Crystal & Space group & System & Method & Remark & Result \\
\hline
SnSrNa2I6 & R3, No. 146 & neutral missing Sr atom, 40-atom cell, μ_i = μ_i(pure element) & HSE & doubtful: it includes the strain energy of another functional's geometry & formation enthalpy 6.52 eV \\
RhRb2F6 & P-3m1, No. 164 & (11-20)-oriented surface, d_slab = 8.8 Å & r2SCAN+D3(BJ) & doubtful: it includes the strain energy of another functional's geometry & surface energy γ 0.45 J m⁻² \\
Al3Ru2 & I4/mmm, No. 139 & Ru-site Pd, site fraction 1/18 & HSE & - & DOS within ~0.4 eV of E_F 0.186 states/eV per atom \\
In2NiY & Cmcm, No. 63 & (001)-oriented surface, d_slab = 14.5 Å & r²SCAN & - & DOS within ~0.2 eV of E_F 0.671 states/eV per atom \\
NbOBr2 (niobium oxide dibromide) & P-1, No. 2 & sheet, 2-layer-thick film & TM & - & electron effective mass m* 0.65 m_0 \\
Cu2Ag3Au2 & Cmmm, No. 65 & - & r²SCAN & - & DOS within ~0.2 eV of E_F 0.268 states/eV per atom \\
ZnGeO3 (zinc metagermanate) & Pnma, No. 62 & Zn-site Se, site fraction 1/8 & r²SCAN & - & a 5.122 angstrom; b lattice parameter 7.262 angstrom; c-axis lattice parameter 5.096 angstrom; avg. dopant–NN distance (4 neighbors) 2.200 angstrom; ΔV/V (per-atom volumes) 2.330 % \\
Mo2WTa2 & Fmm2, No. 42 & neutral missing Mo atom (8-fold site), 35-atom cell, μ_i = μ_i(pure element) & PET-OMat-S (machine-learned potential) & - & formation enthalpy 3.73 eV \\
Rh4YSr2Sb3 & P-4m2, No. 115 & neutral missing Sb atom (5-fold site), supercell size: 30 atoms & r2SCAN+SOC & - & DOS within ~0.4 eV of E_F 0.597 states/eV per atom \\
FeNb5 & Cmmm, No. 65 & (100)-oriented surface, d_slab = 9.1 Å & MS-B86bl & doubtful: it includes the strain energy of another functional's geometry & surface energy γ 2.25 J m⁻² \\
HgCdSeTe & R3m, No. 160 & neutral missing Cd atom, 28-atom cell, μ_i = μ_i(pure element) & GGA-PBEsol & - & formation enthalpy 2.28 eV \\
Al5GaFe4 & P4/mmm, No. 123 & Ga-site Li, site fraction 1/4 & PET-OMat-S (machine-learned potential) & - & ΔE_sub -0.80 eV \\